Within r2SCAN+rVV10, RP-phase Ca2SnO4 (stress-free, space group Pbca, the ideal Ruddlesden-Popper cell's axes a ≤ b) (remark: not checked against measurements) is found to have a mean bond angle at the anions that join octahedra of 146.9 degrees and a largest deviation of a cell angle from 90° of 1.7 degrees.

Within PBEsol, perovskite (CaTiO3)_8 containing 3 Ca-site La and 3 Ti-site Al (one SQS realization, zero-stress geometry, s.g. P1, a ≤ b ≤ c in pseudocubic notation) (remark: not checked against measurements; the perovskite cell's tilts and polarity may come from its cation order) is found to have a mean bond angle at the anions that join octahedra of 159.3 degrees and a largest deviation of a cell angle from 90° of 0.2 degrees.

the perovskite modification of LaScO3 (relaxed to zero stress, Pnma symmetry, referred to the pseudocubic cell with a ≤ b ≤ c) was studied in r2SCAN+rVV10 (remark: not checked against measurements), where its mean bond angle at the anions that join octahedra equals 148.7 degrees and its largest deviation of a cell angle from 90° equals 1.1 degrees.

Within r2SCAN+rVV10, the perovskite modification of NdAlO3 (fully relaxed, R-3c, pseudocubic setting, a ≤ b ≤ c) (remark: not checked against measurements; functionals give different space groups) is found to have a mean bond angle at the anions that join octahedra of 164.7 degrees and a largest deviation of a cell angle from 90° of 0.4 degrees.

Within LDA, Ruddlesden-Popper Ca3Hf2O7 (stress-free, space group Cmc21, the ideal Ruddlesden-Popper cell's axes a ≤ b) (remark: not checked against measurements) is found to have a mean bond angle at the anions that join octahedra of 145.8 degrees and a largest deviation of a cell angle from 90° of 1.8 degrees.

the perovskite modification of GdAlO3 (relaxed to zero stress, Pnma symmetry, referred to the pseudocubic cell with a ≤ b ≤ c) was studied in r2SCAN+rVV10 (remark: not checked against measurements), where its mean bond angle at the anions that join octahedra equals 155.4 degrees and its largest deviation of a cell angle from 90° equals 0.8 degrees.

RP-phase Sr3Ti2O7 (cell and ions fully relaxed at 0 GPa, I4/mmm, Ruddlesden-Popper prototype axes ordered a ≤ b) was studied in r2SCAN+rVV10 (remark: not checked against measurements), where its mean bond angle at the anions that join octahedra equals 178.6 degrees.

RP-phase Ba2TiO4 (stress-free, space group Cmcm, the ideal Ruddlesden-Popper cell's axes a ≤ b) was studied in r2SCAN+rVV10 (remark: not checked against measurements; functionals give different space groups), where its mean bond angle at the anions that join octahedra equals 176.9 degrees and its largest deviation of a cell angle from 90° equals 0.1 degrees.